Simulation summary

We ran DFT-r2SCAN on a free-standing 1.23 nm thick (111) film of CoSi2 (space group Fm-3m) (12 atomic layers, both faces Si-terminated and cut 0.77 Å above the next Co layer, with 8.2 H atoms/nm² adsorbed in an ordered layer on the top face) (remark: this method missed its lab check on elements' work functions) and found that its work function Φ averaged over both faces is 4.70 eV.

We ran CCSD(T)//ωB97X-D3(BJ) on the gas-phase ion-pair formation e⁻ + ZnEt(NMe2) → ZnEt⁺ + NMe2⁻ + e⁻ (remark: not checked against measurements) and found that its thermodynamic threshold (T = 0 K) is 9.58 eV.

We ran r²SCAN+rVV10 on the etch step *AlH2 + *H → AlH3(g) (the Al is an adatom, and takes H from the terrace) on Al(111) with a terrace H coverage of 3.6 nm⁻² (cell area 1.10 nm²) (remark: not checked against measurements; a higher saddle may lie on the way; the saddle may be that of another motion) and found that its forward activation energy is 0.03 eV, its barrier for the reverse step, starting from the adsorbed products is 0.50 eV and its overall energy barrier, desorption included (largest energy rise from any state to any later state) is 1.36 eV.

We ran DFT-r2SCAN on a free-standing 0.18 nm thick (111) film of Mo (space group Im-3m) (2 atomic layers) (remark: not checked against measurements; magnetic here, unlike the bulk, perhaps spuriously) and found that its energy ΔE above the bulk crystalline phase (T = 0 K) is 3.376 eV/atom and its (E − E_bulk)/A at 0 K (A the nominal surface area) is 3.14 J/m^2.

When aqueous [VO(O2)2(OH)]²⁻ (roughly pentagonal pyramidal, singlet, ligand bound by 4 O; ligand, in any protonation state: peroxide) is calculated with B3LYP-D4/C-PCM with no outer waters, the shortest vanadium–ligand oxygen bond distance is 1.884 Å, the longest bond length from V to the ligand's O is 1.897 Å, the V–O_oxo distance is 1.613 Å and the V–OH bond length is 1.944 Å.

When the reaction Mo(CO)6 → MoC6O6(NH2)* (in which the surface's Si-N bond parts, with what it took from the surface in brackets) at a full inhibitor layer of HCOOH (bound by HCOOH + NH2* → CHO2* + NH3; 4.3 per nm²) on amorphous Si3N4 with surface densities of 4.3 NH2 and 4.3 NH per nm² (supercell area 1.16 nm², p_gas = 10 Pa) is calculated with transition-state theory on optB88-vdW//r²SCAN+rVV10 (remark: not checked against measurements; its edge-sharing tetrahedra may be unusually reactive; one patch of a glass that a learned potential made; the slab has a lower form; with estimated vibrations), the log k (base 10, k in s⁻¹) for the surface reaction from the adsorbed state at 250 °C is -3.4.

We ran DFT-r2SCAN on an O atom (bonded to 2 In, 1 Ga and 1 Zn; 3.00 Å from the defect) at interstitial H (charge +1; as a hydroxyl; nearest metals Ga at 2.4 Å, Ga at 2.6 Å, Zn at 2.6 Å, Zn at 2.9 Å and Ga at 3.0 Å) in InGaZnO4 in a low-density amorphous state at 5.53 g/cm³ (remark: not checked against measurements; a learned potential made the glass; without the cell's charged background, about 0.2 eV higher per unit of positive charge; with the core hole its sign may differ) and found that its initial-state chemical shift of the O 1s binding energy from its mean in the defect-free film is 0.06 eV and its initial-state contribution to the O 1s binding energy shift, referenced to the same atom with no defect present is 0.18 eV.

When a nearest-neighbor F_{i}–F_{O} pair in monoclinic ZrO2 (space group P21/c, monoclinic) (energetically preferred configuration in each charge state) is calculated with DFT-HSE06 (remark: the supercell may bias an open shell's anisotropy; not checked against measurements), the lowest eigenvalue of the elastic dipole tensor in charge state -1, with the Fermi level at the VBM (positive for lattice expansion) is 0.3 eV, the intermediate principal value of the elastic dipole tensor (positive = expansive) for charge state -1, Fermi level at the VBM is 2.4 eV and the most positive principal value of the elastic dipole tensor for charge state -1, Fermi level pinned at the VBM (positive for an expansive defect) is 6.3 eV.

When the band of the symmetric N-C stretch of CH3 bonded to N (mixed with the rock of CH3 bonded to N; one mode per cell) at the reacting site after the step O-H* + SiMe2(NMe2)2 → O-SiMe2(NMe2)* + HNMe2 on hydroxylated α-cristobalite SiO2(101) (single silanols, 4.9 OH/nm²) (simulation cell of 1.6 nm²) is calculated with DFT-PBEsol (remark: not checked against measurements; the product may have lower forms; rough, from few k-points), the infrared intensity per cell, sum of the two in-plane polarizations is 45 km/mol.

We ran ωB97X-D3(BJ) on the homogeneous gas-phase ligand metathesis IrF6 + SiH3N(CH3)2 → Ir(N(CH3)2)F5 + SiH3F (remark: spin-contaminated) and found that its change in entropy from reactants to products at 298 K and 1 bar is 0.9 J/(mol K) and its ΔZPE of reaction is -4.9 kJ mol⁻¹.

When P_{O} in beta-Ga2O3 (P off-center from the threefold O site adjoining two tetrahedrally coordinated Ga, charge state +1, direction-averaged, excluding scattering by free carriers) is calculated with PBEsol (partly with r²SCAN force constants) + T-matrix and Boltzmann transport (remark: the same calculation in r2SCAN missed its lab check on dopants that give free carriers; the defect's scattering is probably a little low), the concentration of defects at which the phonon thermal conductivity at 300 K falls by 10% is 3.8e+19 per cm³ and the concentration of defects at which the phonon thermal conductivity at 300 K falls by 50% is 7.6e+20 per cm³.

When the reaction SiHCl(g) → SiHCl* (addition to dangling bonds; the Si atom bridges the two sites) at two neighbouring top atoms (bare C and bare C) on otherwise H-saturated 4H-SiC(000-1) (surface supercell of 0.98 nm²) is calculated with rev-vdW-DF2//r²SCAN+rVV10 (remark: not checked against measurements), the overall reaction energy, from the separated reactants to the product is -4.67 eV.

When a nearest-neighbor C_{i}–Ga_{Si} pair in Si (N↑ − N↓ equivalent to 0 μB at q = +1 and 1 μB at q = 0, higher-lying local minimum at q = +1) is calculated with HISS (remark: one charge would lose its carrier to a band), the ΔQ (+1/0) is 0.83 amu^½ Å and the largest shift in atomic position between the relaxed +1 and 0 charge states is 0.07 Å.

We ran vdW-DF2 on SiH2(NHtBu)2 adsorbed on bare TiN(100) (molecularly adsorbed at 0.56 per nm²) (remark: the same calculation in r2SCAN+rVV10 missed its lab check) and found that its adsorption energy E_ads (negative = exothermic) is -1.39 eV.

We ran DFT-r2SCAN on Au_{Hf} in ferroelectric orthorhombic HfO2 (remark: the spin is unsure) and found that its local magnetic moment on the Au atom in charge state -2, within its PAW sphere is 0.53 Bohr magnetons.

We ran rev-vdW-DF2 on propene adsorbed on bare Cu(111) (molecularly adsorbed at 1.14 per nm²) (remark: the same calculation in r2SCAN+rVV10 missed its lab check) and found that its adsorption energy E_ads (negative = exothermic) is -0.44 eV.

When CuS2 (space group Pnnm) ((110) top surface, current in that plane and perpendicular to [001], single crystal with fully diffuse surfaces) is calculated with r²SCAN + a Boltzmann size-effect model (remark: not checked against measurements; its bulk resistivity comes from a calculation that missed its lab check), the thin-film resistivity at 295 K and 5 nm thickness is 37.8 μΩ·cm, the thin-film resistivity at 295 K and 10 nm thickness is 30.0 μΩ·cm and the thin-film resistivity at 295 K and 20 nm thickness is 26.0 μΩ·cm.

When the gas-phase dissociative ionization e⁻ + BH3(NCMe) → BH3 + MeCN⁺ + 2 e⁻ (NCMe: acetonitrile) is calculated with CCSD(T)//ωB97X-D3(BJ) (remark: not checked against measurements), the thermodynamic threshold (T = 0 K) is 12.93 eV.

When Ni(EtCp) adsorbed on Ni(111) is calculated with rev-vdW-DF2, the shortest Ni-Ni bond length at the adsorbate/surface interface is 2.32 Å, the longest C–C bond in the adsorbed species is 1.52 Å and the longest intra-adsorbate Ni-C bond length is 2.12 Å.

We ran optB88-vdW//rev-vdW-DF2 on the reaction Mo((CH3)3CN)2(N(CH3)2)2* → Mo(CH3C(CH2)(CH3)N)((CH3)3CN)(N(CH3)2)2* + H* on Si-terminated tetragonal MoSi2(112) (remark: the same calculation in rev-vdW-DF2 missed its lab check) and found that its forward activation barrier from the adsorbed reactant is 2.03 eV and its TS energy vs. gas-phase reactant is -1.22 eV.

When Rh(CO)4 adsorbed on Rh(111) precovered with 4.0 O per nm² (1.01 nm² cell) is calculated with rev-vdW-DF2 (remark: a ligand is bound by another atom than usual; the layer rearranges into a higher form than its reference, and a lower one may exist; the search may have missed a lower arrangement of the layer), the shortest Rh-Rh bond length at the adsorbate/surface interface is 2.68 Å, the d_min(C–Rh), adsorbate C to surface Rh is 1.99 Å, the intramolecular Rh–O bond length of the adsorbed species is 2.31 Å, the longest intra-adsorbate C-O bond length is 1.22 Å and the longest intra-adsorbate Rh-C bond length is 2.04 Å.

When S on Ta's site in θ-TaN (space group P-6m2) is calculated with DFT-r2SCAN (remark: not checked against measurements), the V_rel is 2.3 Å3, the slope of the defect formation energy versus biaxial strain in the (001) plane (tensile positive) is -105 meV/% and the formation energy change per unit tensile strain under [100] uniaxial stress is -37 meV/%.

We ran HSE06 on r²SCAN geometries on a Zn atom (bonded to 4 O; 3.87 Å from the defect) at interstitial H (charge -1; as H on metal; nearest metals Zn at 1.7 Å, In at 2.0 Å, Ga at 2.5 Å, Zn at 3.0 Å and In at 3.1 Å) in amorphous In-Ga-Zn oxide (In:Ga:Zn = 4:2:3) (remark: such values missed their lab check; a learned potential made the glass; usually not the lowest form at this charge; includes a lasting rearrangement of the glass) and found that its QCC C_Q for Zn-67 is 22.5 MHz.

We ran r²SCAN-D4/SMD//B3LYP-D4 on the aqueous cleavage of the Si-N bond of Si(SiH3)(NH2)2-NHSiH3 (a cluster model of silicon-rich nitride) by HF with H3O⁺ (3 more waters included explicitly, 1 mol dm⁻³ etchant with its components already associated, proceeds associatively) (remark: this method missed its lab check; probably overstates the barrier, as another protonated group would leave first; ωB97M-V's Si-N barriers are far below those from measured etch rates) and found that its Gibbs free energy of activation ΔG‡ at 25 °C for the greatest climb from the reactants or any previously reached minimum is 32.2 kJ mol⁻¹ and its log₁₀(k_TST/s⁻¹) per bond (25 °C, [preassociated etchant] = 1 M) is 7.1.